DFT results

With LAK with a full core hole on r²SCAN geometries, we obtain for an O atom (neighbours Ga at 1.92 Å (which has 4 O), Zn at 2.08 Å (4 O), Zn at 2.08 Å (4 O), In at 2.18 Å (5 O)) in amorphous InGaZnO4 (defect-free, quenched sample 4, 1 eV broadening, energy scale calibrated to ZnO's measured peak) (remark: not checked against measurements; a learned potential made the glass) a peak cross-section of the O K-edge absorption (1st of 4 peaks) of 1.05 Mb, a peak cross-section of the O K-edge absorption (2nd of 4 peaks) of 1.09 Mb, a peak cross-section of the O K-edge absorption (3rd of 4 peaks) of 0.40 Mb and a peak cross-section of the O K-edge absorption (4th of 4 peaks) of 0.38 Mb.

With RPBE//r²SCAN+rVV10, we obtain for phenylphosphonic acid adsorbed on clean (0001) surface of ruthenium (1.01 nm² supercell) (remark: not checked against measurements) a molecular adsorption energy (negative if bound) of -0.80 eV.

With r²SCAN+rVV10, we obtain for the reaction MoCl5 → MoCl4* + Cl* at a full inhibitor layer of 1,2-ethanedithiol (bound by ethanedithiol → C2H4* + 2 S* + H2; 2.0 per nm²), less one molecule per cell, on clean (110) surface of tungsten (1.48 nm² supercell) (remark: the inhibitors move aside, over an unknown barrier) a Bader charge of the reacting Mo atom at the transition state of 1.00 e and a Bader charge of the reacting Cl atom at the transition state of -0.58 e.

With RPBE ΔSCF on r²SCAN+rVV10 geometries, we obtain for an O atom (bonded to H and C, and to Al of the surface; donating an H bond to O) of intact adsorbed acetylacetone (enol) on bare RuAl(110) surface (surface coverage 1.00 nm⁻²) (remark: its lab check passed, but had no case like this) a core-level O 1s binding energy (from the Fermi level, calibrated to one measured line) of 532.52 eV.

With rev-vdW-DF2, we obtain for CH₃CHC adsorbed on the Mo(321) surface a net Bader charge on the adsorbate of -1.22 e, a work function change on adsorption (one adsorbate per 1.11 nm²) of -0.31 eV and a highest harmonic wavenumber of the adsorbate of 3024 cm-1.

With DFT-r2SCAN, we obtain for a silicon vacancy (VSi) in RhSi (rhodium monosilicide) (No. 62) (remark: this method missed its lab check on diffusion in compounds) a migration barrier (along a) of 1.67 eV, an activation energy of diffusion, formation plus migration (along a, stoichiometric crystal at 300 °C) of 3.83 eV, a migration barrier (along b) of 0.89 eV, an activation energy of diffusion, formation plus migration (along b, stoichiometric crystal at 300 °C) of 3.05 eV, a migration barrier (along c) of 1.67 eV and an activation energy of diffusion, formation plus migration (along c, stoichiometric crystal at 300 °C) of 3.83 eV.

Calculations on Ni₂ScSi₂ (No. 139) ((110) surface orientation, [11̄0] transport direction, no grain boundaries, purely diffuse surface scattering) with r²SCAN + a Boltzmann size-effect model (remark: not checked against measurements; its bulk resistivity comes from a calculation that missed its lab check) yield a thin-film resistivity at 295 K (5 nm thick) of 29.6 μΩ cm, a thin-film resistivity at 295 K (10 nm thick) of 25.2 μΩ cm and a thin-film resistivity at 295 K (20 nm thick) of 22.9 μΩ cm.

With transition-state theory on rev-vdW-DF2//r²SCAN+rVV10 (no better than guessing on published processes), we obtain for the initial uptake of bis(cyclopentadienyl)dihydridomolybdenum with no inhibitor on bare Cu(111) versus amorphous SiO2 with 4.1 OH per nm² (precursor at 10 Pa) (remark: this method missed its lab check on sticking probabilities; first steps on ideal surfaces, not a film's selectivity; one patch of a glass that a learned potential made; the slab has a lower form; this approach missed its lab check on selectivity; uptake on Cu(111) may be too high; uptake on SiO2 may be too high) a log10 of the uptake rate on Cu(111) over that on SiO2 (350 °C) of 6.2.

Calculations on the gas-phase dissociative electron attachment e⁻ + SeH(NMe2) → Se(NMe2) + H⁻ with r²SCAN-D4//ωB97X-D3(BJ) (remark: not checked against measurements) yield a thermochemical threshold energy at 0 K of 1.93 eV.

With DFT-r2SCAN, we obtain for a Si dangling bond (backed by one Ge, one O and one Si) with added O near the interface of HfO2/SiO2 on Si0.75Ge0.25(001) strained to Si (0.6 Å into the Si₀.₇₅Ge₀.₂₅ from interface 1, its upper (001) face against SiO₂) (remark: one site in one model; the site was built around H, so may be tight; a lower structure may be missing; the passivant also bonds to other atoms; not checked against measurements) a passivation reaction energy (negative if exothermic) exchanging atoms with O2 molecules (Fermi level at mid-gap of Si0.75Ge0.25) of -3.65 eV and a passivation reaction energy (negative if exothermic) from H2O, releasing H2 (Fermi level at mid-gap of Si0.75Ge0.25) of -1.17 eV.

Calculations on adsorbed N₂H₄ on unpassivated Si(100) with a p(2×2) buckled-dimer reconstruction (coverage 0.85 per nm², reacted: split into 2 × NH2 (on Si), 1 N-N bond opened) with HSE06-D3//r²SCAN+rVV10 (remark: the same calculation in r2SCAN+rVV10 missed its lab check; other products may be lower) yield a reactive adsorption energy from the gas (negative if exothermic) of -4.47 eV.

With LAK ΔSCF on r²SCAN geometries, we obtain for an O atom (neighbours Ga at 1.90 Å (which has 4 O), Ga at 2.06 Å (5 O), Ga at 2.09 Å (5 O), In at 2.32 Å (6 O); 2.08 Å from the defect) at an O vacancy holding one H (charge +1; as H on metal; the missing O was bonded to 1 In and 3 Ga; nearest metals Ga at 2.1 Å, Ga at 2.1 Å, In at 2.2 Å, Ga at 2.4 Å and Ga at 3.2 Å) in amorphous InGaO_x (In/Ga = 1/2) (remark: not checked against measurements; a learned potential made the glass; without the cell's charged background, about 0.2 eV higher per unit of positive charge) a core-level O 1s binding-energy shift (relative to its element's mean in the defect-free film) of 0.83 eV.